crystal	case	theory	remark	bond cleavage energy at 0 K [eV]
gas-phase dissociation SnHMe3 → SnHMe2 + CH3	-	PBE0-D3(BJ)//ωB97X-D3(BJ)	not checked against measurements	2.87
the gas-phase dissociation SeMe(vinyl) → SeMe + C2H3	-	ωB97M-V//ωB97X-D3(BJ)	not checked against measurements	3.08
PtO(OH)₂ → PtO(OH) + OH (gas phase)	-	r²SCAN-D4//ωB97X-D3(BJ)	not checked against measurements	2.32
the gas-phase dissociation SO2Br2 → SOBr2 + O	-	ωB97M-V//ωB97X-D3(BJ)	not checked against measurements	3.93
the gas-phase dissociation Si(O)H(OH) → Si(O)H + OH	-	PBE0-D3(BJ)//ωB97X-D3(BJ)	not checked against measurements	5.23
gas-phase dissociation NiF(dmap) → Ni(dmap) + F	dmap: 1-dimethylamino-2-propoxo	B2GP-PLYP-D3(BJ)//ωB97X-D3(BJ)	not checked against measurements; spin-contaminated; an electronic state is unsure	5.93
the gas-phase dissociation SiCl2(NH2)2 → SiCl2(NH2) + NH2	-	ωB97M-V//ωB97X-D3(BJ)	not checked against measurements	4.82
Si(OH)₄ → Si(OH)₃ + OH (gas phase)	-	ωB97M-V//ωB97X-D3(BJ)	not checked against measurements	5.91
splitting of a free CFBr₂ molecule into neutral CFBr and Br fragments	-	ωB97M-V//ωB97X-D3(BJ)	not checked against measurements	1.80
the gas-phase dissociation Ru(allyl)Br(CO)2 → RuBr(CO)2 + allyl	-	ωB97M-V//ωB97X-D3(BJ)	not checked against measurements	2.32
gas-phase dissociation ZrCl3(OEt) → ZrCl3 + OEt	-	PBE0-D3(BJ)//ωB97X-D3(BJ)	not checked against measurements; a structure keeps a stray imaginary mode	4.83
splitting of a free BCl(OH) molecule into neutral B(OH) and Cl fragments	-	PBE0-D3(BJ)//ωB97X-D3(BJ)	not checked against measurements	3.41
gas-phase dissociation BCl3(py) → BCl2(py) + Cl	py: pyridine	ωB97M-V//ωB97X-D3(BJ)	not checked against measurements	3.72
gas-phase dissociation InF3(NCMe) → InF2(NCMe) + F	NCMe: acetonitrile	PBE0-D3(BJ)//ωB97X-D3(BJ)	not checked against measurements	4.62
WCl₃(OH) → WCl₃ + OH (gas phase)	-	PBE0-D3(BJ)//ωB97X-D3(BJ)	not checked against measurements	4.09
gas-phase dissociation Ta(iPr)Cl4 → TaCl4 + iPr	-	B2GP-PLYP-D3(BJ)//ωB97X-D3(BJ)	not checked against measurements	2.22
splitting of a free WCl₅(C₂H₄) molecule into neutral WCl₄(C₂H₄) and Cl fragments	-	ωB97M-V//ωB97X-D3(BJ)	not checked against measurements; a ground state's spin is unsure	2.57
the gas-phase dissociation GaBrI → GaI + Br	-	B2GP-PLYP-D3(BJ)//ωB97X-D3(BJ)	not checked against measurements	1.67
the gas-phase dissociation SiCl2(NEtMe) → SiCl(NEtMe) + Cl	-	PBE0-D3(BJ)//ωB97X-D3(BJ)	not checked against measurements	2.85
gas-phase dissociation YMe2(OH) → YMe2 + OH	-	B2GP-PLYP-D3(BJ)//ωB97X-D3(BJ)	not checked against measurements	5.41
gas-phase dissociation WCl5(OMe2) → WCl4(OMe2) + Cl	-	PBE0-D3(BJ)//ωB97X-D3(BJ)	not checked against measurements	2.77
gas-phase dissociation Ru(allyl)Br → Ru(allyl) + Br	-	PBE0-D3(BJ)//ωB97X-D3(BJ)	not checked against measurements	3.69
splitting of a free RuI₃ molecule into neutral RuI₂ and I fragments	-	PBE0-D3(BJ)//ωB97X-D3(BJ)	not checked against measurements	1.68
gas-phase dissociation MoCl2(PMe3)2 → MoCl2(PMe3) + PMe3	-	B2GP-PLYP-D3(BJ)//ωB97X-D3(BJ)	not checked against measurements; a ground state's spin is unsure	1.63